DFT results

r2SCAN run on monoclinic AgCu4NiSn2 (Pm), (010) in-plane biaxial strain of +2% finished: lattice constant a = 5.597 Å, lattice constant b = 4.258 Å, lattice constant c = 5.642 Å, density = 9.152 g/cm³, mean distance to the nearest neighbour = 2.602 Å, shortest distance from Ag to its first shell of neighbours = 2.648 Å
rVV10 run on triclinic C12H4I4Se2S4 (P-1) finished: bulk modulus = 18 GPa
HSE06 run on tetragonal Ca3YPt4 (I4/mmm) finished: density of states within about 0.2 eV of the Fermi level = 0.270 states/eV per atom, shear modulus (Hill average) = 33.48 GPa, Young's modulus (Hill average) = 87.88 GPa, elastic constant C11 = 125.7 GPa, elastic constant C12 = 53.27 GPa, elastic constant C13 = 58.31 GPa
r2SCAN run on trigonal Li3LaAs2 (P-3m1) finished: mean electron mass = 0.34 m_e
PET-OMat-S (machine-learned potential) run on GaB3N2P2, sheet, -1% uniaxial strain in its plane, at right angles to a shortest lattice vector finished: energy relative to the unstrained cell = 1.257 meV/atom, uniaxial stress, positive in tension = -1.998 N/m
PBEsol run on cubic MnTaMoIr (P-43m) finished: density = 14.72 g/cm³, mean distance to the nearest neighbour = 2.626 Å, lattice constant a = 6.184 Å
evGW@r²SCAN run on Na3Ag3Sb2 (R-3m) finished: theoretical band gap = 0.67 eV
PBEsol run on V5Ru4Co (P4/mmm) finished: volume = 12.8 Å³/atom
HSE06 run on rhombohedral HgIn4Sb4Se (R3m) (remark: doubtful: it includes the strain energy of another functional's geometry) finished: energy of formation = -0.25 eV/atom
MEAM (force field) run on orthorhombic FeCoNi6 (Cmcm) finished: volume = 11.1 Å³/atom
LDA (VWN) run on tetragonal Mn2PtNi9 (P4/mmm) finished: density of states within about 0.4 eV of the Fermi level = 1.477 states/eV per atom, spin polarisation near the Fermi level = 0.35 %, largest spin moment on one atom = 2.891 μB
G0W0+BSE run on rhombohedral Al6MoO12 (R-3) finished: binding energy of the lowest direct exciton = 1.562 eV, energy of the lowest bright exciton = 3.796 eV, refractive index at 589 nm with excitons = 2.057